crystal	space group	theory	remark	magnetic moment [Bohr magnetons per atom]
LiLuF4 (lithium lutetium fluoride)	I4_1/amd	r2SCAN	-	0.00
OsSi2S2	P2_1/c	r2SCAN	-	0.00
Ba3La4O9	R3	r2SCAN	-	0.00
Cu7Al	Fm-3m	r2SCAN	-	0.00
SrAl2O4	C2	r2SCAN+rVV10	-	0.00
ScTa3O6	P-62m	r2SCAN	-	0.00
In2Sn	P-3m1	r2SCAN+rVV10	-	0.00
Ti3SnO8	Pm	B3LYP	-	0.00
ordered PbTe0.2S0.8	I4/m	r2SCAN	-	0.00
AgSi2AsP2	Cc	r2SCAN	-	0.00
Fe3As	Cmcm	r2SCAN	-	2.00
PbGeTe2	Pm	r2SCAN+rVV10	-	0.00
Hf2FeCo	Fm-3m	r2SCAN	-	0.29
Cd3SeS2	P-3m1	r2SCAN+rVV10	-	0.00
CsBa5Ta3Nb3O18	Pmm2	r2SCAN	-	0.00
K2Ba2Bi2WTeO12	P2/m	r2SCAN	-	0.00
ordered Mg0.5Cd0.5Sb	P2_1/c	r2SCAN+rVV10	-	0.00
Zn2TiO4	P4122	B3LYP	-	0.00
LuIr3B	Pm-3m	SCAN	-	0.00
Ta2ReMn	Fm-3m	r2SCAN	-	0.00
ordered Hf0.5Ti0.5O2	C2/c	r2SCAN	-	0.00
SbOF2	C2/c	r2SCAN+rVV10	-	0.00
CaGe3Se4	Cc	B3LYP	-	0.00
LuAuO2	R-3m	r2SCAN	-	0.00
RuIn3	P4_2/mnm	r2SCAN	-	0.00
Lu3Os	Pnma	r2SCAN	-	0.00
spinel zinc indate	-	r2SCAN	-	0.00
SiB2S3	Im-3	HSE06	-	0.00
RuSi (ruthenium monosilicide)	F-43m	HSEsol	-	0.00
Sc2O2S (scandium oxysulfide)	P6_3/mmc	r2SCAN	-	0.00
Li4ON2	Immm	r2SCAN	-	0.00
NdB2C	Pmma	r2SCAN	4f moments left out	0.00